cubic SrPd₂ (110)/cubic La₂Hf₂O₇ (110) interface by r²SCAN+rVV10 (remark: this method failed a lab check: work of separation) -> ideal work of separation (W_sep) 1.08 J m-2
amorphous Al₀.₉Sm₀.₁O₁.₅ gate dielectric on GaN by dielectric-dependent PBE0 (remark: a learned potential made the glass; 4f levels left out) -> calculated electronic band gap of the insulating layer 7.094 eV
film of trigonal HfS₂ (0001) on tetragonal SnO (001) by r²SCAN+rVV10 with HSE06 band edges -> VBM of HfS₂ relative to SnO -1.65 eV, CBM of HfS₂ relative to SnO -0.04 eV
Sc3Si5 on InAs(001) by r²SCAN with HSE06 band edges (remark: this method failed a lab check: a barrier's change between two contacts on one III–V crystal; this method failed a lab check: a barrier's change between two nitrides or other such compounds on Si or Ge) -> φBn -0.65 eV, φBp 0.90 eV
amorphous Nb0.6Ta0.4O2.5 on 4H-SiC by dielectric-dependent PBE0 (remark: a learned potential made the glass) -> calculated electronic band gap of the insulating layer 5.056 eV
AgGaSe₂ in No. 122 by r²SCAN+rVV10 -> calculated bandgap including spin-orbit coupling 0.80 eV; vs measured: band gap 1.83 eV
CdS/Zn0.375Cd0.625Se on InP(001) by HSE06 + SOC -> CBM of Zn₀.₃₇₅Cd₀.₆₂₅Se relative to CdS 0.107 eV, VBM of CdS relative to Zn₀.₃₇₅Cd₀.₆₂₅Se -0.581 eV, calculated bandgap of CdS 2.092 eV, calculated bandgap of Zn₀.₃₇₅Cd₀.₆₂₅Se 1.618 eV
tetragonal ZrSiSe (001)/monoclinic Zn₂V₂O₇ (110) Schottky contact by r²SCAN+rVV10 with HSE06 band edges (remark: this method failed a lab check: a barrier's change between two metals on one substrate) -> φBn 0.50 eV, φBp 2.95 eV